First-principles data

crystal  symmetry  functional  mean Zr–neighbor distance (3 nearest neighbors) [Å]  mean Hf–neighbor distance (3 nearest neighbors) [Å]
ordered Hf1.5Zr0.5O  C2/m, no. 12  DFT-r2SCAN  2.292  2.270